Computed values

At the r²SCAN level, CaLaSnZn in F-43m, No. 216 shows a nearest-neighbour Ca–Sn distance of 3.31 Å, a nearest-neighbour Ca–Zn distance of 3.31 Å and a nearest-neighbour La–Zn distance of 3.31 Å.
According to r2SCAN+U, MnO4Ti in Cccm, No. 66 has a nearest-neighbour Mn–O distance of 1.90 Å and a nearest-neighbour Ti–O distance of 1.96 Å.
According to r²SCAN, AcAlGaH in P3m1, No. 156 has a nearest-neighbour Al–H distance of 1.81 Å, a nearest-neighbour Ga–Al distance of 2.55 Å and a nearest-neighbour Ac–H distance of 2.59 Å.
According to r²SCAN, Mg3PdGa3Si2 in P-62m has a nearest-neighbour Ga–Si distance of 2.53 Å, a nearest-neighbour Pd–Ga distance of 2.61 Å and a nearest-neighbour Mg–Pd distance of 2.71 Å.
At the r2SCAN+U level, In2MnO8Os in Cmmm, No. 65 shows a nearest-neighbour Mn–O distance of 1.87 Å, a nearest-neighbour Os–O distance of 1.87 Å and a nearest-neighbour In–O distance of 2.09 Å.
According to r²SCAN, Ba2Pd4ZnGe3 in P-4m2 has a nearest-neighbour Pd–Ge distance of 2.56 Å, a nearest-neighbour Pd–Zn distance of 2.60 Å and a nearest-neighbour Ba–Zn distance of 3.40 Å.
According to r2SCAN+U, AgCoF3 in P-1, No. 2 has a nearest-neighbour Co–F distance of 2.03 Å and a nearest-neighbour Ag–F distance of 2.39 Å.
According to r2SCAN+U+rVV10, Cs3CoI5 in Pnma has a nearest-neighbour Co–I distance of 2.60 Å and a nearest-neighbour Cs–I distance of 3.73 Å.
According to r²SCAN, Cd2Ti3O8 in C2/m has a nearest-neighbour Ti–O distance of 1.89 Å and a nearest-neighbour Cd–O distance of 2.23 Å.
At the r²SCAN level, GaMg3Sr2 in R-3m, No. 166 shows a smallest magnesium–magnesium separation d_min of 3.10 Å, a nearest-neighbour Mg–Ga distance of 3.13 Å and a nearest-neighbour Sr–Ga distance of 3.63 Å.
According to r²SCAN, Pt5Ta4Zn in P4/mmm, No. 123 has a nearest-neighbour Pt–Zn distance of 2.70 Å, a nearest-neighbour Ta–Pt distance of 2.81 Å, a smallest platinum–platinum separation d_min of 2.82 Å and a smallest tantalum–tantalum separation d_min of 2.82 Å.
At the r2SCAN+U level, CoCrCuO4 in P4122, No. 91 shows a nearest-neighbour Co–O distance of 1.91 Å, a nearest-neighbour Cu–O distance of 1.94 Å and a nearest-neighbour Cr–O distance of 1.97 Å.
According to r²SCAN, Fe3Rh in Immm, No. 71 has a smallest iron–iron separation d_min of 2.53 Å and a nearest-neighbour Fe–Rh distance of 2.54 Å.
At the r²SCAN level, Hf4IrGa3 in Pmm2 shows a smallest gallium–gallium separation d_min of 2.51 Å, a nearest-neighbour Ir–Ga distance of 2.62 Å, a nearest-neighbour Hf–Ir distance of 2.66 Å and a nearest-neighbour Hf–Ga distance of 2.74 Å.
At the r2SCAN+rVV10 level, Te2YZn in Amm2, No. 38 shows a nearest-neighbour Zn–Te distance of 2.67 Å and a nearest-neighbour Y–Te distance of 3.09 Å.
According to r²SCAN, CuFrS4Y2 in Cmcm, No. 63 has a nearest-neighbour Cu–S distance of 2.33 Å, a nearest-neighbour Y–S distance of 2.70 Å and a nearest-neighbour Fr–S distance of 3.38 Å.